Calculated properties

compound	space group	case	method	remark	surface energy per unit area [J/m²]
(010) SnPbSTe surface	Cm	t_film = 4.4 Å	WC	doubtful: it includes the strain energy of another functional's geometry	0.23
(10-10) α-tantalum hemicarbide surface	-	t_film = 10.7 Å	PBEsol	-	3.94
Cd3S2Se	P3m1	(11-20) surface, 8.5 Å film	Stillinger-Weber (force field)	-	0.86
metacinnabar (mercury sulfide)	-	(110) face, t_film = 4.2 Å	PBEsol	-	0.18
cotunnite-type CaH2	Pnma	(010) surface, 5.3 Å film	PBE	doubtful: it includes the strain energy of another functional's geometry	0.67
(11-20) HfOTe surface	P3m1	t_film = 5.3 Å	PBEsol	-	0.68
(11-20) ZrSiC2 surface	R3m	t_film = 4.9 Å	PBEsol	-	1.77
(010) ordered Zr0.25Ti0.75N surface	C2/m	t_film = 6.1 Å	PBE	doubtful: it includes the strain energy of another functional's geometry	2.75
(11-20) Cd2ZnS2Se surface	P3m1	t_film = 6.2 Å	LDA	doubtful: it includes the strain energy of another functional's geometry	0.48
La-In compound LaIn3	Pm-3m	(111) face, t_film = 5.5 Å	vdW-DF-C09	doubtful: it includes the strain energy of another functional's geometry	0.94
(11-20) Al2NP surface	R3m	t_film = 3.4 Å	PET-OMat-S+D3(BJ) (machine-learned potential)	-	0.72
LiP5 (lithium phosphide)	Pna21	(100) face, t_film = 5.3 Å	PBEsol	doubtful: it includes the strain energy of another functional's geometry	0.71